First-principles data

formula, system, theory, remark, result
the 180° domain wall on (010) in polar orthorhombic (Pca21) HfO2, "with the tetragonal pattern reversed and the polar layers in register, which is locally Pbca, strained across the polar axis by +3% along a and 0% along b", HSE06 on r2SCAN+rVV10 geometries, not checked against measurements, domain-wall energy 36.7 mJ/m²
the 180° domain wall on (11-20) in wurtzite AgI, the armchair inversion boundary, PBEsol, not checked against measurements; the functionals may have ended in unlike forms of the wall, domain-wall energy 28.1 mJ/m²
the 180° domain wall on (11-20) in R3c LiNbO3, "the Y wall, at -3% biaxial strain across the polar axis", HSE06 on r2SCAN+rVV10 geometries, not checked against measurements, domain-wall energy 192.4 mJ/m²; areal energy barrier for rigid domain-wall motion by one step 45.5 mJ/m²
180° domain wall of (110) orientation in ZrO2 in its polar orthorhombic Pca2_1 structure, "a twin that exchanges a and b, by the operation (b,a,-c)", r2SCAN, not checked against measurements, "domain-wall energy 473.4 mJ/m²; Em of the whole wall for one step, with O retained in its cation tetrahedron 48.0 mJ/m²; difference in polarization between the two sides of the wall, O staying in its cation tetrahedron 103.1 μC/cm²"
180° domain wall of (110) orientation in Hf0.75Zr0.25O2 in its polar orthorhombic Pca2_1 structure, "with the tetragonal pattern reversed and the polar layers in register, cations ordered with one Zr in each 12-atom cell", PBEsol, not checked against measurements, "domain-wall energy 169.6 mJ/m²; change in polarization across the wall, with oxygen crossing the cation plane 134.7 μC/cm²"